| formula | case | theory | remark | result |
|---|---|---|---|---|
| methylated a-SiO2 slab modeling SiOCH, bearing 2.8 Si-CH3 groups and 1.4 OH groups per nm² | reaction O-H* + Ir(MeCp)(chd) → O-Ir(chd)* + MeCpH (Ir(MeCp)(chd) = (1,3-cyclohexadiene)(methylcyclopentadienyl)iridium), in-plane cell area 1.45 nm² | HSE06-D3(BJ)//r2SCAN+rVV10 | r2SCAN+rVV10 missed its lab check on barriers; one patch of a glass that a learned potential made; the slab may have a lower form | transition-state energy relative to the adsorbed state 1.73 eV; transition-state energy referenced to the reactants at infinite separation 0.82 eV |
| bare amorphous HfO2 | tricarbonyl(trimethylenemethane)ruthenium adsorbed on a full inhibitor layer of aniline (bound by aniline → C6H6N* + H*; 1.7 per nm²), 1.19 nm² cell | ωB97M-V//r2SCAN+rVV10 | not checked against measurements; one patch of a glass that a learned potential made | molecular ΔE_ads (negative for binding) -0.83 eV |
| bare W(110) surface | reaction Ru(EtCp)2 → C14H17Ru* + H* (by C-H scission; Ru(EtCp)2 = bis(ethylcyclopentadienyl)ruthenium) at a full inhibitor layer of aniline (bound by aniline → C6H6N* + ½ H2; 2.7 per nm²), in-plane cell area 1.48 nm² | r2SCAN+rVV10 | the inhibitors move aside, over an unknown barrier | reacting C-H distance at the transition state 1.40 Å; reacting H-W distance at the transition state 1.87 Å; reacting C-W distance at the transition state 2.31 Å |
| bare Cu(111) surface | reaction HfI4 → HfI3* + I* at a full inhibitor layer of butylphosphonic acid (bound by BuPO3H2 → PC4H10O3* + ½ H2; 5.4 per nm²), less one molecule per cell,, surface cell area 1.48 nm², p = 10 Pa | transition-state theory on r2SCAN+rVV10 | not checked against measurements; a lower path may exist; from a constrained structure, not a true saddle; the inhibitors move aside, over an unknown barrier; the reference layer relaxed to a lower form; the top may be a constrained point on the way into the layer; with estimated vibrations | log10 of the net rate per site in s⁻¹ at 150 °C, ignoring competing reactions -23.7; log10 of the net rate per site in s⁻¹ at 250 °C, ignoring competing reactions -19.6; log10 of the net rate per site in s⁻¹ at 350 °C, ignoring competing reactions -16.7 |
| bare (100) face of TiN | Mo(CO)6 adsorbed on a full inhibitor layer of acetic acid (bound by AcOH → C2H3O2* + ½ H2; 5.6 per nm²), surface cell area 1.78 nm², p = 10 Pa | transition-state theory on r2SCAN+rVV10 | not checked against measurements; with estimated vibrations | log10 of the equilibrium site occupancy (fraction of sites) by the intact molecule at 250 °C, neglecting reactions -8.5 |
| a-MoO3 with 4.1 OH/nm² (Mo native oxide model) | reaction O-H* + Ru(EtCp)2 → O-Ru(EtCp)* + EtCpH (Ru(EtCp)2 = bis(ethylcyclopentadienyl)ruthenium) at a full inhibitor layer of bis(dimethylamino)dimethylsilane (bound by SiMe2(NMe2)2 + H* → SiC4H12N* + C2H7N; 2.0 per nm²), less one molecule per cell,, in-plane cell area 1.46 nm² | optB88-vdW//r2SCAN+rVV10 | not checked against measurements; from a constrained structure, not a true saddle; one patch of a glass that a learned potential made | transition-state energy referenced to the reactants at infinite separation 0.50 eV; inhibitor-induced shift in transition-state energy (inhibited minus uninhibited surface, each at its best site) 0.86 eV |
| bare Ru(0001) surface | HfCl4 adsorbed on a full inhibitor layer of (dimethylamino)dimethyl(octyl)silane (bound by SiMe2(nOct)(NMe2) → SiC12H28N* + ½ H2; 1.9 per nm²), surface cell area 1.57 nm², p = 10 Pa | transition-state theory on optB88-vdW//r2SCAN+rVV10 | not checked against measurements; it binds more strongly between the inhibitors; the inhibitors move aside, over an unknown barrier; with estimated vibrations | log10 of the equilibrium site occupancy (fraction of sites) by the intact molecule at 250 °C, neglecting reactions -4.6 |
| OH-terminated hexagonal La2O3(0001) at a coverage of 10.0 OH nm⁻² | reaction [C6H6N]* + HfCl4 → Cl* + [C6H6N]HfCl3 at a full inhibitor layer of aniline (bound by aniline + OH* → C6H6N* + H2O; 3.3 per nm²), less one molecule per cell,, in-plane cell area 1.20 nm² | ωB97M-V//r2SCAN+rVV10 | not checked against measurements; in the adsorbed product the ligand only bridges to the surface; the slab has a lower form; the surface has many forms, and lower ones may exist | reaction energy from the separated reactants to the adsorbed products -1.90 eV |